Computed values

r2SCAN+SOC run on Ru2PtAl3 [P4/mmm] (remark: doubtful: it includes the strain energy of another functional's geometry) finished: formation energy = -0.89 eV/atom